Calculations on AgSn4(PO4)6 [P-1] with r2SCAN meta-GGA yield a volume of 13.2 Å³/atom.

Calculations on Ca1 Ga4 Pd2 Rh1 [No. 166] with r2SCAN meta-GGA yield an interband ε2 (0.5 eV) of 46, an interband ε2 (0.75 eV) of 32, an interband ε2 (1 eV) of 23, an interband ε2 (1.25 eV) of 21, an interband ε2 (1.5 eV) of 19 and an interband ε2 (2 eV) of 11.